DFT results

Q: What does HSE06 hybrid DFT give for Be on Ga's site next to a vacancy of As in zinc-blende GaAs [F-43m] (remark: the host may rearrange around Be_Ga–v_As(-2))?
A: The total spin moment for q = -2 is 0 μB.